First-principles data

Sb6S4Te5 (C2/m), sheet, 1 layer
functional: DFT (r2SCAN)
valence band maximum below the vacuum level: 5.43 eV